Simulation summary

We ran r2SCAN+D4 on SbTeI (C2/m) and found that its net magnetization is 0.0 μB per atom.
We ran DFT-r2SCAN on CuSiAsS (Pca2_1) and found that its mass density is 4.34 g/cm^3, its signed distance to the hull of all other phases (positive above) is 17 meV per atom and its crystal binding energy relative to isolated atoms is 3.94 eV/atom.